Calculated properties

compound, symmetry, method, remark, E_f [eV atom⁻¹], measured
Ca1 Pt3 Y2, #123, r²SCAN, -, -1.21, -
TaZnPtNi, I-4m2, HSE, doubtful: it includes the strain energy of another functional's geometry, -0.38, -
Ga1 Nb2 Ti1, #131, MACE-MPA-0 (machine-learned potential), -, -0.25, -
B2 La2 Ni1 Pd1 Rh4, #139, SevenNet-l3i5 (machine-learned potential), -, -0.65, -
Cs2AgI, R3m, MACE-MPA-0 (machine-learned potential), -, -0.77, -
Hf2 Pd1 Pt1, #38, r²SCAN, -, -0.96, -
Ca1 In4 Zn2, #139, N12, -, -0.09, -
Ge2 Ti2 V1 Zr1, #99, GGA-PBEsol, -, -0.54, -
rutile titanium dioxide, -, HSE, doubtful: it includes the strain energy of another functional's geometry, -3.23, "formation enthalpy -944 kJ/mol (rutile, 298 K)"
LaIn, Imma, GGA-PBEsol, -, -0.53, -
S5 Sn2 Te1 W1, #156, rVV10, -, -0.31, -
ScZr3N4, Cmmm, GGA-PBEsol, -, -2.00, -
In1 Mg1 Pt1, #216, HSE, -, -0.69, -
Mg1 Si4 Sr1, #191, HSE, -, -0.02, -
N1 P1 S1, #145, GGA-PBEsol, -, -0.12, -
HgPb3S2Se2, Pmm2, DFT-LDA, doubtful: it includes the strain energy of another functional's geometry, -0.41, -
Ga1 H1 O3 Sr2, #107, GGA-PBEsol, -, -2.10, -
Hf1 Se6 Sn1 Ta1, #156, vdW-DF2, -, -0.74, -
C4 Hf1 V3, #221, PET-OMAD-S (machine-learned potential), -, -0.52, -
Cd2 S3 Zn1, #36, DFT-LDA, doubtful: it includes the strain energy of another functional's geometry, -0.72, -
Mn1 Nb3 Ta2, #166, r2SCAN+rVV10, -, 0.08, -
Cr1 Mo3 Nb2, #166, GGA-PBEsol, -, 0.09, -
Na1 Rb1 Te1, #129, PET-OMat-S (machine-learned potential), -, -1.01, -
BaTa2O6, Pbam, GGA-PBEsol, -, -3.08, -